HfSe₆VZr [R3, rhombohedral]; rVV10; mean density of states in a window of roughly ±0.4 eV centred on EF: 0.473 states/eV per atom; near-EF spin polarization: 71.65 %; largest on-site spin moment: 1.333 μ_B
MnPPd [P6̄2m, hexagonal], neutral Mn vacancy (VMn), 27-atom supercell; HISS; mean density of states in a window of roughly ±0.4 eV centred on EF: 0.261 states/eV per atom; near-EF spin polarization: 10.10 %; net μ_spin per cell: 27.36 μ_B; largest on-site spin moment: 3.776 μ_B
Heusler NbNi2Ga [Fm-3m], Ta substituting for Nb, 1 in 8; PBEsol; mean density of states in a window of roughly ±0.4 eV centred on EF: 0.650 states/eV per atom
Au₅Cu [P6̄2m, hexagonal], Ag at the Au position (AgAu) (next to 9 Au and 3 Cu), on 1 of 30 sublattice sites; r2SCAN; mean density of states in a window of roughly ±0.4 eV centred on EF: 0.310 states/eV per atom
Ni₁₃Ti₃ [P6̄m2, hexagonal], Co at the Ni position (CoNi) (next to 8 Ni and 4 Ti), on 1 of 39 sublattice sites; r2SCAN; mean density of states in a window of roughly ±0.4 eV centred on EF: 0.767 states/eV per atom; near-EF spin polarization: -55.34 %; net μ_spin per cell: 11.09 μ_B; largest on-site spin moment: 1.328 μ_B
CaLaBi6 [P4/mmm], Si substituting for Bi (next to 8 Bi and 4 Ca), 1 in 24; r2SCAN+SOC; mean density of states in a window of roughly ±0.4 eV centred on EF: 0.583 states/eV per atom
CaSr₂Zn₉ [C2/m, monoclinic], neutral Zn vacancy (VZn) (site 1 of 3), 36-atom supercell; r2SCAN; mean density of states in a window of roughly ±0.4 eV centred on EF: 0.445 states/eV per atom
As₇Re₃ [Im3̄m, cubic], Sb at the As position (SbAs) (next to 1 As and 3 Re), on 1 of 28 sublattice sites; LDA; mean density of states in a window of roughly ±0.4 eV centred on EF: 0.464 states/eV per atom
MnPd₂Te₄ [I4₁/amd, tetragonal], Sb at the Te position (SbTe), on 1 of 16 sublattice sites; vdW-DF-cx; mean density of states in a window of roughly ±0.4 eV centred on EF: 0.642 states/eV per atom; near-EF spin polarization: -12.86 %; net μ_spin per cell: 10.36 μ_B; largest on-site spin moment: 3.231 μ_B
Al₆Sc₂Zr [P6/mmm, hexagonal], neutral Zr vacancy (VZr), 54-atom supercell; PBEsol; mean density of states in a window of roughly ±0.4 eV centred on EF: 0.393 states/eV per atom
AuLaSi [P6₃mc, hexagonal], neutral La vacancy (VLa), 24-atom supercell; LDA; mean density of states in a window of roughly ±0.4 eV centred on EF: 0.653 states/eV per atom
V12CuGe3 [Pmmm], neutral V vacancy (site 3 of 5), 32-atom cell; PBEsol; mean density of states in a window of roughly ±0.4 eV centred on EF: 1.218 states/eV per atom